First-principles data

According to RPBE//rev-vdW-DF2, SiHCl3(ads) → SiCl3(ads) + H(ads) on Si-terminated RhSi(011) (MnP type, axes b < a < c) (remark: the reactant is unbound in this method, so this means little) has an activation barrier from the adsorbed reactant of 0.14 eV.